DFT results

| Crystal | Symmetry | System | Method | Orientationally averaged effective hole mass (harmonic average) [m₀] |
|---|---|---|---|---|
| C5H4Br2OS2 | C2/c | pressure: 1 GPa | HLE16 | 1.408 |
| Mg4Nb2S9 | P63/m | - | TM | 0.592 |